DFT results

r²SCAN predicts that a vacant oxygen site (VO) in Al<sub>42.86</sub>O<sub>42.86</sub>N<sub>14.29</sub> glass (mean over sites) (remark: the same calculation in HSE06 failed its lab check in oxides; a learned potential made the glass) has a transition level ε(2+/+) measured from the VBM of 2.66 eV, a transition level ε(+/0) measured from the VBM of 1.93 eV, a transition level ε(0/-) measured from the VBM of 3.98 eV, a transition level ε(-/2-) measured from the VBM of 3.99 eV, a transition level ε(2+/0) measured from the VBM of 2.29 eV and a transition level ε(0/2-) measured from the VBM of 3.98 eV.
HSE06 predicts that a hydrogen-on-oxygen substitution (HO) in Zr<sub>33.33</sub>O<sub>66.67</sub> glass (mean over sites) (remark: this method failed its lab check; a learned potential made the glass; the carrier often lies away from the defect) has a transition level ε(+/-) measured from the VBM of 4.63 eV and a transition level ε(+/-) measured down from the CBM of 0.58 eV.
HSE06 gives S on O's site in amorphous La2Hf2O7 (mean over sites) (remark: this method failed its lab check; a learned potential made the glass) a transition level ε(2+/+) measured from the VBM of 2.77 eV, a transition level ε(2+/+) measured down from the CBM of 2.56 eV, a transition level ε(+/0) measured from the VBM of 1.34 eV, a transition level ε(+/0) measured down from the CBM of 3.99 eV, a transition level ε(0/-) measured from the VBM of 4.82 eV and a transition level ε(0/-) measured down from the CBM of 0.51 eV.
HSE06 predicts that a substitutional Os impurity at the In site in amorphous O0.5714In0.1429Ga0.1429Zn0.1429 (mean across sites) (remark: this method failed its lab check; a learned potential made the glass) has a transition level ε(3+/2+) measured from the VBM of 0.92 eV, a transition level ε(3+/2+) measured down from the CBM of 1.77 eV, a transition level ε(2+/+) measured from the VBM of 2.11 eV and a transition level ε(2+/+) measured down from the CBM of 0.59 eV.